First-principles data

Crystal	Space group	Case	Theory	Remark	Surface formation energy [J/m2]	experiment
InAl3As4	Cm	(010) surface, 4.1 Å film	PET-OMAD-S (machine-learned potential)	-	0.6	-
(110)-oriented TaZrC2 surface	P4/mmm	6.9 Å thick	PET-MAD-S 1.6 (machine-learned potential)	-	1.7	-
(11-20)-oriented Mg2PCl surface	P-6m2	4.5 Å thick	DFT-PBEsol	-	0.3	-
(11-20)-oriented AlScY2O6 surface	P-6m2	5.3 Å thick	MACE-MPA-0 (machine-learned potential)	-	1.1	-
(110)-oriented gallium phosphide surface	-	7.8 Å thick	WC	doubtful: it includes the strain energy of another functional's geometry	0.9	surface energy 1.5 J/m² (single crystal, (110) face, indentation bend fracture)
Ru2NiCu	R-3m	(11-20) surface, 5.2 Å film	DFT-PBE	-	2.6	-
half-Heusler ScAuSn	F-43m	(110) surface, 11.3 Å film	vdW-DF-C09	doubtful: it includes the strain energy of another functional's geometry	1.7	-
(100)-oriented Al3Co2 surface	C2/m	11.1 Å thick	DFT-PBE	doubtful: it includes the strain energy of another functional's geometry	1.3	-
(0001)-oriented α-titanium surface	P6_3/mmc	7.0 Å thick	DFT-r2SCAN	-	2.3	Ti (P63/mmc): mean surface energy 1.7 J/m²
(010)-oriented CdNiPt2 surface	C2/m	4.1 Å thick	PET-OMat-S (machine-learned potential)	-	1.5	-
(001)-oriented B1 silver chloride surface	-	14.0 Å thick	DFT-PBE	-	0.1	-
(10-10)-oriented Zr3Nb2HfC3N3 surface	P31m	9.5 Å thick	DFT-PBE	-	2.8	-